Simulation summary

PBE+D3(BJ) run on GePbCSn (P-4m2), -2.4% biaxial strain in the (001) plane, other dimensions held finished: ⟨σ_∥⟩ (tension positive) = -3.778 GPa
PBE run on Cu1 I1 Li2 S3 Te1 (Cm, no. 8), (010) in-plane biaxial strain of +1% (remark: doubtful) finished: ⟨σ_∥⟩ (tension positive) = 0.396 GPa
r2SCAN run on Hf3 Nb2 O10 (I4/mmm, no. 139), (001) in-plane biaxial strain of +2.4% finished: ⟨σ_∥⟩ (tension positive) = 14.34 GPa
PBE+D3(BJ) run on ordered Sn0.5Si0.5O2 (C2, no. 5), (010) in-plane biaxial strain of -1.2% finished: ⟨σ_∥⟩ (tension positive) = -0.648 GPa
PBEsol run on Ag2 Co1 Cu1 (P2/m, no. 10), (010) in-plane biaxial strain of -0.8% (remark: doubtful) finished: ⟨σ_∥⟩ (tension positive) = -2.047 GPa
rSCAN run on RbCdSb (P4/nmm), +2.4% biaxial strain in the (001) plane finished: ⟨σ_∥⟩ (tension positive) = 0.990 GPa
r2SCAN run on C1 Nb1 Ta1 (P-3m1, no. 164), (11-20) in-plane biaxial strain of -1.5% finished: ⟨σ_∥⟩ (tension positive) = -8.135 GPa
SCAN run on tetragonal PbTiO3 (P4mm), -1% biaxial strain in the (001) plane finished: ⟨σ_∥⟩ (tension positive) = -1.505 GPa
PBE run on Na1 O9 Sb3 (P6/mmm, no. 191), (0001) in-plane biaxial strain of +2% finished: ⟨σ_∥⟩ (tension positive) = 6.113 GPa
PBE run on Cu1 Sn4 (Ccce, no. 68), ε_biax = +3% in the (010) plane, all other strains zero finished: ⟨σ_∥⟩ (tension positive) = 3.028 GPa
PBE run on Ge1 N4 Si2 (Imma, no. 74), ε_biax = -2.4% in the (001) plane, all other strains zero finished: ⟨σ_∥⟩ (tension positive) = -17.07 GPa
PBE run on Ga1 In1 O3 (R3c, no. 161), ε_biax = +3% in the (0001) plane, all other strains zero finished: ⟨σ_∥⟩ (tension positive) = 11.15 GPa